[DFT (PBEsol)] PbSn2Ti3Zr3 in P-62m, no. 189: calculated band gap Eg = 0.00 eV
[HSE06 hybrid DFT] Sb3Se4 in P6_3/m, no. 176: calculated band gap Eg = 0.00 eV
[HSE06 hybrid DFT] Cd3MgS2Se2 in Cmmm, no. 65, +1% uniaxial strain along [010]: calculated band gap Eg = 0.51 eV
[HSE06 hybrid DFT] B2CoMn in Pmc2_1, no. 26, at 6 GPa (remark: doubtful: the cell isn't fully relaxed): calculated band gap Eg = 0.00 eV
[GW (G₀W₀@r2SCAN)] TlI-type stannous sulfide, +3% biaxial strain in the (001) plane, other dimensions held: calculated band gap Eg = 1.06 eV [measured: unstrained SnS (Pnma): band gap 1.09 eV]
[HSE06 hybrid DFT] CoTi2Zn in P4/mmm, no. 123: calculated band gap Eg = 0.00 eV
[HSE06 hybrid DFT] Cs2Sr2PAs in P4mm, -2.25% biaxial strain in the (001) plane: calculated band gap Eg = 1.91 eV
[r2SCAN meta-GGA] NiRu2Si2 in I4mm, no. 107: calculated band gap Eg = 0.00 eV
[HSE06 hybrid DFT] cubic antiperovskite Ca3OSn: calculated band gap Eg = 0.45 eV
[DFT-LDA] Mo2PtS6 in P-3m1, no. 164: calculated band gap Eg = 0.00 eV
[DFT (PBEsol)] Sc3N in R-3c: calculated band gap Eg = 0.00 eV
[HSE12s] As8Ga3In5 in C2/m, no. 12: calculated band gap Eg = 0.00 eV